Within r²SCAN+rVV10, initially bare Al(111), after adsorbing 3.6 F per nm² (0.83 nm² cell) (remark: a rebuilt layer, which a real surface needn't reach) is found to have an average F–Al bond length of added F bonded to 2 Al of 1.838 Å.